Q: What does DD-r²SCANH+SOC give for Ti4Pt4In2BiSb in I-4 (+4.5% uniaxial strain along [110])?
A: The computed smallest direct gap is 0.912 eV.

Q: What does HSE06 give for ZrGeO<sub>4</sub> in Cmmm, no. 65 (pressure: 2 GPa)?
A: The computed smallest direct gap is 3.168 eV.